Simulation summary

- matlockite-type SrFCl (No. 129), O on the F site (OF), O doping level: 12.5%: vdW-DF-C09 total spin magnetic moment of the cell 1 Bohr magnetons, maximum local spin moment 0.756 Bohr magnetons
- Li2AgCl3 (Immm), neutral Cl interstitial, 30-atom cell: PBE (remark: doubtful) total spin magnetic moment of the cell 1 Bohr magnetons, maximum local spin moment 0.157 Bohr magnetons
- ScInN2 (P4/mmm), neutral Sc vacancy, 32-atom cell: PBE (remark: doubtful: the moment doesn't fit the electron count, so bands are partly filled on this k-mesh) total spin magnetic moment of the cell 2.179 Bohr magnetons, maximum local spin moment 0.204 Bohr magnetons
- ZnSiN2 (R3m), C substituting for N (next to 1 Si), under -1.2% of biaxial strain in the (0001) plane (on the ordered crystal's own axes), 7.14% C: PBEsol total spin magnetic moment of the cell 0.907 Bohr magnetons, maximum local spin moment 0.180 Bohr magnetons
- K2TaSbO6 (P4/mmm), N substituting for O (next to 2 Ta), 16.7% N: WC total spin magnetic moment of the cell 1 Bohr magnetons, maximum local spin moment 0.543 Bohr magnetons
- aluminium nitride (AlN), neutral Al vacancy defect (VAl), cell size N_atoms = 36: PBE total spin magnetic moment of the cell 3 Bohr magnetons, maximum local spin moment 0.629 Bohr magnetons
- rhombohedral Ga2PSb (No. 160), neutral Ga vacancy defect (VGa) (next to 3 P and 1 Sb), cell size N_atoms = 32: LDA (remark: doubtful) total spin magnetic moment of the cell 0.087 Bohr magnetons, maximum local spin moment 0.011 Bohr magnetons
- Cu2WP2Cl2, Ta on the W site (TaW) in a sheet, 1/4 substitution: PBE total spin magnetic moment of the cell 1 Bohr magnetons, maximum local spin moment 0.352 Bohr magnetons